* reactant complex of the gas-phase oxidative addition Ru(PhEt) + CH3OH → RuH(CH3O)(PhEt), triplet; PhEt: ethylbenzene: ωB97M-V//ωB97X-D3(BJ) (ωB97X-V for some structures) (remark: not checked against measurements) enthalpy at 298 K relative to the separated reactants -58.5 kJ/mol
* product complex of the gas-phase protolysis Mo(CH2CHCH2)Cp(CO)2 + CH3OH → Mo(CH3O)Cp(CO)2 + CH3CHCH2, singlet: PBE0-D3(BJ)//ωB97X-D3(BJ) (remark: not checked against measurements) enthalpy at 298 K relative to the separated reactants 14.6 kJ/mol
* the reactant complex of the gas-phase protolysis ZrCl4 + H2O2 → Zr(OOH)Cl3 + HCl, singlet: r2SCAN-D4//ωB97X-D3(BJ) (remark: not checked against measurements) enthalpy at 298 K relative to the separated reactants -59.7 kJ/mol
* product complex (PC) for the silylation Co(CH₂CHCH₂)(CO)₃(g) + SiH₄(g) → Co(SiH₃)(CO)₃(g) + CH₃CHCH₂(g), singlet: ωB97M-V//ωB97X-D3(BJ) (remark: not checked against measurements) enthalpy at 298 K relative to the separated reactants -63.5 kJ/mol
* reactant complex of the gas-phase protolysis Cu(iPr-amd) + HI → CuI + HiPr-amd, singlet; HiPr-amd: N,N'-diisopropylacetamidine, iPr-amd: N,N'-diisopropylacetamidinate: PW6B95-D3(BJ)//ωB97X-D3(BJ) (remark: not checked against measurements) enthalpy at 298 K relative to the separated reactants -96.5 kJ/mol
* the product complex of the gas-phase ligand exchange SnCl4 + Zn(C2H5)2 → Sn(C2H5)Cl3 + Zn(C2H5)Cl, singlet: r2SCAN-D4//ωB97X-D3(BJ) (remark: not checked against measurements) enthalpy at 298 K relative to the separated reactants -143.9 kJ/mol
* the product complex of the gas-phase ligand exchange Pt(CH3)2(CO)2 + BH3 → PtH(CH3)(CO)2 + BH2CH3, singlet: PBE0-D3(BJ)//ωB97X-D3(BJ) (remark: not checked against measurements) enthalpy at 298 K relative to the separated reactants -115.9 kJ/mol
* pre-reaction complex for the gas-phase abstraction reaction ZnCl₂ + CH₃ → ZnCl + CH₃Cl, doublet: ωB97M-V//ωB97X-D3(BJ) (remark: not checked against measurements) enthalpy at 298 K relative to the separated reactants -26.1 kJ/mol